Simulation summary

DFT-PBEsol predicts that the neutral V_{Li} defect in IrLiNa2Cl6 (R3, #146) (supercell of 40 atoms) has a net spin moment of the cell of 1 μB and a largest spin moment on one atom of 0.159 μB.
vdW-DF-cx predicts that the B_{O} defect in pyrite-type magnesium peroxide (12.5% B doping) has a net spin moment of the cell of 1 μB and a largest spin moment on one atom of 0.408 μB.